{"formula": "(10-10) face of α-quartz SiO2 carrying 7.6 vicinal silanol groups per nm²", "case": "etch step (*O)2SiF2 + H2O(g) → (*O)SiF2(OH) + *OH (H2O breaking the Si-O back bond; once the site has reacted with 1 HF), cell area 1.31 nm²", "xc": "RPBE//r2SCAN+rVV10", "remark": "r2SCAN+rVV10 missed its lab check on barriers; a higher saddle may lie on the way", "energy barrier from the adsorbed reactants to the transition state [eV]": 1.37, "saddle-point energy relative to the separated-reactant asymptote [eV]": 1.04, "reverse activation energy [eV]": 1.13}